Computed values

| Formula | Symmetry | Method | Formation energy from the elements [eV/atom] |
|---|---|---|---|
| monoclinic Li6Mg5In4Cl20 | C2/m, no. 12 | r2SCAN+rVV10 | -1.89 |